Calculated properties

## 2D SnSiSeTe sheet with the SnS prototype structure, Si and Se on the upper face and Sn and Te on the lower face, structure relaxed starting from a polar configuration
r2SCAN results
remark: not checked against measurements; the polarization's branch is taken from another method; another form is lower than the polar one
in-plane 2D polarization: 496 pC/m
effective charge of a metal atom over its polar displacement: 4.2 e